DFT results

## AlTiN₂ in #141, substitutional nickel impurity at the nitrogen site, ordered alloy
r²SCAN results
Bader charge of Ni: -1.87 e
magnetic moment of Ni: 0.0 μB
relaxation volume: 10.4 Å³
shortest Ni-Ti distance: 2.12 Å
shortest Ni-Al distance: 2.24 Å

## non-crystalline Si₃N₄ with 4.3 surface NH₂ and 4.3 surface NH per square nanometer, reaction N-H* + HfCp2Cl2 → N-Hf(C5H5)2Cl* + HCl (HfCp2Cl2 = dichlorobis(cyclopentadienyl)hafnium) at a full inhibitor layer of acetic acid (bound by AcOH + NH2* → C2H3O2* + NH3; 4.3 per nm²), less one molecule per cell,, lateral cell area 1.16 nm², under 10 Pa of gas
transition-state theory on ωB97M-V//r2SCAN+rVV10 results
remark: not checked against measurements; its edge-sharing tetrahedra may be unusually reactive; one patch of a glass that a learned potential made; the slab has a lower form; with estimated vibrations
log10 of the rate constant of the reaction from the adsorbed state in s⁻¹ (250 °C): -17.2

## cyclo[C(CHCH₂)CHCHCHCH]_ad + O_ad → cyclo[C(CHCH)CHCHCHCH]_ad + OH_ad on the (101̄1) surface of Ru
harmonic transition-state theory on optB88-vdW//rev-vdW-DF2 results
remark: the same calculation in rev-vdW-DF2 missed its lab check on barriers
log10 of the forward rate constant in s⁻¹ (200 °C, per site at unit coverages): -1.1
log10 of the forward rate constant in s⁻¹ (300 °C, per site at unit coverages): 1.4
log10 of the forward rate constant in s⁻¹ (400 °C, per site at unit coverages): 3.1
log10 of the backward rate constant in s⁻¹ (300 °C, per site at unit coverages): 4.3

## amorphous gallium zinc oxide with an atomic Ga:Zn ratio of 1:2, O atom (bonded to 1 Ga and 3 Zn; 3.60 Å from the defect) at an O vacancy holding one H (charge +1; as H on metal; the missing O was bonded to 4 Zn; nearest metals Zn at 1.8 Å, Zn at 2.0 Å, Zn at 2.5 Å, Zn at 3.0 Å and Ga at 3.0 Å)
HSE06 on r2SCAN geometries results
remark: such values missed their lab check; a learned potential made the glass
quadrupole coupling C_Q of ¹⁷O: -1.96 MHz

## tungsten at the Σ9 (114)[11̄0] symmetric tilt grain boundary in fcc rhodium, 1.23 nm² per solute atom
RPBE results
remark: the same calculation in r2SCAN missed its lab check
segregation energy from a substitutional site in bulk Rh (negative if bound) (most stable site): -0.14 eV

## a-In₂O₃, O atom (bonded to 4 In; 2.33 Å from the defect) at an O vacancy holding two H (charge +2; as one H on metal and a hydroxyl; the missing O was bonded to 4 In; nearest metals In at 2.0 Å, In at 2.3 Å, In at 2.4 Å, In at 3.0 Å and In at 3.7 Å)
r²SCAN results
remark: such values missed their lab check; a learned potential made the glass
quadrupole coupling C_Q of ¹⁷O: 4.73 MHz
field-gradient asymmetry η: 0.23

## (101)-oriented SiO₂ in the α-cristobalite phase with a surface NH₂ concentration of 4.9/nm², reaction N-H* + Sn(NMe2)4 → N-Sn(NMe2)3* + HNMe2 (first ligand exchange), in-plane supercell area 1.63 nm²
rev-vdW-DF2//r2SCAN+rVV10 results
remark: r2SCAN+rVV10 missed its lab check on barriers; the surface is metastable, as it has a lower form
activation barrier (from the adsorbed state): 0.70 eV
transition-state energy (relative to the separated reactants): -0.10 eV
reverse barrier (from the adsorbed products): 0.43 eV
overall barrier (largest rise from any state to a later one, desorption included): 0.70 eV

## gaseous WO2Br, name: bromodioxotungsten
ωB97X-D3(BJ) results
W-O distance (center to ligand): 1.696 Å
W-Br distance: 2.409 Å
Br-W-O angle: 120 degrees
O-W-O angle: 111 degrees

## a-Ga₂O₃, O atom (neighbours Ga at 1.86 Å (which has 4 O), Ga at 1.87 Å (4 O), Ga at 1.89 Å (5 O)), pristine structure from quench run 1, 1 eV line broadening, absolute energy scale set by the measured peak of ZnO
r2SCAN with a full core hole results
remark: such values missed their lab check; a learned potential made the glass
onset of the O K-edge absorption (where the cross-section reaches 0.25 Mb): 533.20 eV
centroid of the O K-edge absorption (over 528 to 548 eV): 538.99 eV
peak energy of the O K-edge absorption (the only peak): 536.0 eV

## the reaction AlH(CH3)2Cl* → AlH(CH3)Cl* + CH3* on Al-terminated Al3Ti(110)
rev-vdW-DF2 results
remark: this method missed its lab check; the saddle is mainly another motion than the bond's breaking
activation barrier from the adsorbed reactant: 0.26 eV

## metal-ferroelectric-metal stack of (001)-oriented P4mm PbTiO₃ and Pt(001) electrodes at zero bias, 17 cation planes thick, ending in TiO2, fcc Pt strained to fit the film, abrupt single-domain model, with Sn in place of all the outermost cations at its top interface, polarized toward the top interface, at the interface that the polarization points away from
r2SCAN+rVV10 results
remark: not checked against measurements
distance from the film's outermost cations to the electrode's first plane: 2.39 Å
buckling of the electrode's first plane: 0.00 Å
Bader charge of the nearer half of the electrode: 1.92 e/nm²
mean Bader charge of the film's outermost O: -1.08 e
greatest height of the film's O beyond its outermost cations: 0.34 Å

## the reaction 8/3 MoSi2(s) + Mo(CO)6(g) → 3 SiO2(s) + 11/3 MoC(s) + 7/3 SiC(s)
RPBE//rev-vdW-DF2 results
remark: this method missed its lab check, putting depositions too far uphill
electronic reaction energy: -11.24 eV
reaction free energy with each gas at 1 bar (200 °C): -9.18 eV
reaction free energy with each gas at 1 bar (300 °C): -8.74 eV
reaction free energy with each gas at 1 bar (400 °C): -8.31 eV

## bond cleavage in gaseous SrI₂⁻ yielding SrI⁻ and a neutral I atom
ωB97M-V//ωB97X-D3(BJ) results
remark: not checked against measurements
dissociation energy at 0 K: 3.54 eV

## bare α-Al2O3(0001), recoil ejection of O from the surface, kick along the outward normal to the O atom, which has 3 O-Al bonds to the surface and lies 0.14 Å below the highest atom, 1.37 nm² cell at 0 K
r2SCAN molecular dynamics results
remark: not checked against measurements; from the kinematics of one elastic head-on hit from behind, so not a sputtering threshold
minimum He ion energy to give the threshold recoil: 21.5 eV
minimum Ne ion energy to give the threshold recoil: 14.0 eV
minimum Ar ion energy to give the threshold recoil: 16.9 eV
minimum Kr ion energy to give the threshold recoil: 25.6 eV
minimum Xe ion energy to give the threshold recoil: 35.6 eV
minimum electron energy to give the threshold recoil: 92.3 keV

## I_S in free-standing monolayer 1T-HfS₂
dielectric-dependent range-separated hybrid r2SCAN results
remark: a shallow level, mostly set by the cell's size; depends on the cell's size; such values missed their lab check
transition level above valence band (+1/0): 2.36 eV
transition level below conduction band (+1/0): 0.69 eV
transition level relative to the vacuum level (+1/0): -5.13 eV

## surface decomposition of TaH₃* to TaH₂* + H* on the Si termination of TaSi₂(101̄2)
r2SCAN+rVV10//rev-vdW-DF2 results
remark: the same calculation in rev-vdW-DF2 missed its lab check; the surface itself rearranges
activation barrier from the adsorbed reactant: 0.35 eV

## amorphous HfO2 with 6.7 F per nm², inhibitor layer of aniline (bound by aniline → aniline*), 1.19 nm² cell
r2SCAN+rVV10 results
remark: this method missed its lab check on layers' densities and losses; one patch of a glass that a learned potential made; the slab has a lower form
saturation coverage (until sites run out or further molecules gain over 0.5 eV less than the first): 3.3 molecules per nm²

## clean silicon (100) surface with p(2×2) dimer buckling, band of the Si-Cl stretch of Cl bonded to Si (mixed with the motion of the slab's own bonds; one mode per cell) at the reacting site after the step MoO2Cl2 → MoO2Cl* + Cl*, 1.2 nm² per periodic cell
rev-vdW-DF2 results
remark: not checked against measurements; the product may have lower forms
infrared intensity (per cell, field normal to the surface): 11 km/mol

## a 3-atom Cu cluster on Ta(110), lowest flat-lying form
r2SCAN+rVV10 results
shortest Cu-Cu distance within the cluster: 2.60 Å
shortest distance to a surface Ta atom: 2.55 Å
net Bader charge on the cluster: -1.27 e
net Hirshfeld spin moment on the cluster: 0.0 μB
adhesion energy against the free cluster frozen in this shape (positive if bound): 9.61 eV

## isolated system of one neutral yttrium atom and one neutral mercury atom, lowest potential curve found, separated-atom asymptote set to zero
scalar-relativistic LDA results
remark: not checked against measurements
interaction energy (0.8 Å apart): 690.4 eV
interaction energy (0.9 Å apart): 421.1 eV
interaction energy (1 Å apart): 262.7 eV
interaction energy (1.1 Å apart): 168.0 eV
interaction energy (1.2 Å apart): 109.6 eV
interaction energy (1.3 Å apart): 72.52 eV

## Mo on Zr's site in free-standing monolayer 1T-ZrSe2
r2SCAN+rVV10 results
remark: such values missed their lab check
transition level above valence band (+2/+1): -0.44 eV
transition level below conduction band (+2/+1): 1.28 eV
transition level relative to the vacuum level (+2/+1): -6.43 eV
transition level above valence band (0/-1): 0.19 eV
transition level below conduction band (0/-1): 0.65 eV
transition level relative to the vacuum level (0/-1): -5.80 eV

## gas-phase dissociative electron attachment e⁻ + TiCl3(NEt2) → TiCl3⁻ + NEt2
r2SCAN-D4//ωB97X-D3(BJ) results
remark: not checked against measurements
thermochemical threshold energy at 0 K: 1.34 eV

## the aqueous cleavage of the Si-H bond of Si(OSiH3)(SiH3)(OH)-H (a cluster model of silicon with oxygen) by F⁻, 3 further explicit waters, etchant at 1 mol/L, associative path
LC-ωPBE-D3(BJ)/SMD//B3LYP-D4 results
remark: this method missed its lab check; the change with temperature is unreliable
log10 of the Eyring rate per bond in s⁻¹ (80 °C, 1 mol/L of etchant): -0.1

## non-crystalline In–Ga–Zn oxide with [In]:[Ga]:[Zn] = 5:1:6, In atom (bonded to 5 O at 2.09 to 2.22 Å), quenched, defect-free, sample ID 2
LAK on r2SCAN geometries results
remark: such values missed their lab check, which had only other elements; a learned potential made the glass; the sign means little, as η is near 1
quadrupole coupling C_Q of ¹¹⁵In: -145 MHz